Simulation summary

We ran r2SCAN+U on Li₂CrO₃ [C2/c] and found that its energy of formation is -2.2 eV per atom.
When ZrOI2 [Immm] is calculated with r2SCAN+rVV10, the volume is 30 Å³ per atom.
We ran LDA on NiCu₅Al₆ [P3̄m1] (compare: mixture) and found that its volume in LDA is 12.25 Å³ per atom and its formation energy in LDA is -0.277 eV per atom.
When Cs₄Na₃NbAs₄ [P4̄2m] is calculated with at 0 K, r2SCAN, the largest clamped Pockels coefficient r is 0.41 pm/V, the largest clamped n³r is 5.5 pm/V and the largest clamped n³r over the permittivity along the field is 0.47 pm/V.
When NaAgCl₂ [P4/mmm] is calculated with r²SCAN (remark: without LO-TO splitting), the top optical phonon is 203 cm⁻¹.
We ran the Bethe-Salpeter equation (on r2SCAN's bands) on MgHgPO₄ [P1̄] and found that its binding energy of the lowest singlet exciton by the Bethe-Salpeter equation is 1.112 eV, its height of the first bright exciton above the lowest singlet is 0.000 meV, its separation of the lowest singlet from the first that isn't dark is 0.000 meV, its total oscillator strength of the first bright exciton is 3.09 per nm³, its best-polarised oscillator strength of the first bright exciton is 9.3 per nm³ and its height of the lowest singlet exciton above the lowest triplet is 573.5 meV.
When Cu₃Ga₄AsSe₆ [R3] is calculated with r²SCAN, the hole mass in the heaviest direction is 0.80 mₑ, the holes' distance to the next band at their edge is 0.00 eV, the electrons' least distance to the next band, among the states near their edge is 2.06 eV, the holes' least distance to the next band, among the states near their edge is 0.00 eV and the mean mass of the heavier carrier is 0.77 mₑ.
We ran r²SCAN on LiSrBi2 [P4/nmm] and found that its energy of formation is -0.7 eV per atom.
We ran r2SCAN+rVV10 on NaNb2S4 [Pmm2] and found that its energy of formation is -1.4 eV per atom.
We ran r²SCAN on Mg3ZnO4 [I4/mmm] and found that its volume is 9 Å³ per atom.
When NaCaCu₂Ge₂ [P3̄m1] is calculated with r²SCAN, the energy of formation is -0.2 eV per atom.
When ordered Hf₀.₅Ti₀.₅S₃ [P2₁/m] (temperature: 300) is calculated with Boltzmann equation in PET-MAD, on a structure that the potential relaxed and DFT didn't, the share of the lattice thermal conductivity that is tunnelling between modes at 300 K by the Boltzmann equation in a learned potential is 2 %, the share of the heat-carrying phonons' scattering that is by four-phonon collisions at 300 K by the Boltzmann equation in a learned potential is 7 % and the free path beyond which half of the heat is carried at 300 K by the Boltzmann equation in a learned potential is 49.7 nm.